compound  functional  remark  transition-state F–Si bond length for the bond being broken [Å]  ν_imag of the transition state (magnitude, slab frozen) [cm-1]  net adsorbate charge at the transition state from Bader analysis [e]  zero-point energy correction to the forward activation energy [eV]
decomposition of surface-bound SiF₂ to surface-bound SiF and fluorine adatom on Pt(111)  rev-vdW-DF2  -  2.81  25  0.79  -0.03
fluorine transfer from adsorbed SiCl₂F to the Si-terminated HfSi(210) surface (b < c < a setting) to form adsorbed SiCl₂  rev-vdW-DF2  -  2.38  157  -0.97  -0.02
surface reaction SiFI_ads → SiI_ads + F_ads on Ti₅Si₃(0001), Si/Ti termination  rev-vdW-DF2  the program warned about an electronic state; the barrier may be too low, as DFT didn't follow the whole path  2.41  133  -1.11  -0.02